DFT results

Crystal & Space group & Case & Theory & Remark & ¹⁷O quadrupole coupling constant [MHz] \\
\hline
HfO2 & Pca21 & Mg on Hf's site next to a vacancy of O, charge -1, spin 1/2, on the O site with 3 Hf at a mean 2.10 Å, about C1 symmetry, nucleus: O with 2 Hf at 2.00 to 2.08 Å and 1 Mg at 2.12 Å, 3.18 Å from the atom with the most spin & DD-PBE0 on HSE06 geometries & the electron may be partly the host's own; the sign means little, as η is near 1 & 0.97 \\